Simulation summary

- Mg3Zn2O5 [R-3m], -1.5% biaxial strain in the (0001) plane: DFT-PBE strain along the (0001) plane normal 0.780 %
- rhombohedral Y2Sc3Al2N7 [No. 160], +1% (0001) biaxial strain: DFT-PBEsol strain along the (0001) plane normal -0.434 %
- rhombohedral Ce2SnPbO6 [No. 146], +1% (0001) biaxial strain: DFT-PBEsol strain along the (0001) plane normal -0.907 %
- CdZnTe2 [P3m1], +1.5% biaxial strain in the (0001) plane: DFT-PBE strain along the (0001) plane normal -0.879 %
- hexagonal VNbC2 [No. 187], -2% (0001) biaxial strain: DFT-PBEsol strain along the (0001) plane normal 2.076 %
- trigonal Ta3Nb3CN2 [No. 156], -0.75% (0001) biaxial strain: DFT-PBEsol strain along the (0001) plane normal 0.630 %
- corundum-type Ga2O3, -1.6% (0001) biaxial strain: DFT-PBEsol strain along the (0001) plane normal 1.239 %
- hexagonal MnCoGe [No. 194], +1% (0001) biaxial strain: DFT-PBEsol strain along the (0001) plane normal -0.477 %